Calculated properties

With r²SCAN, we obtain for a random solid solution of Bi0.65Lu0.35VO4 [I4_1/a, No. 88] a formation energy from the elements of -2.50 eV atom⁻¹.
With r²SCAN, we obtain for Nb7Mo [P4/mmm, No. 123] a formation energy from the elements of -0.03 eV atom⁻¹.
Calculations on Sr6RhPd [Amm2, No. 38] with r²SCAN+rVV10 yield a formation energy from the elements of -0.24 eV atom⁻¹.
Calculations on a random alloy of ZnIn0.5Al1.5Te4 [I-4] with r²SCAN+rVV10 yield a formation energy from the elements of -0.53 eV atom⁻¹.